At the rev-vdW-DF2 level, the (100) surface of YScAg4 (space group Cmmm) (7.6 Å film) shows a workfunction of 3.9 eV.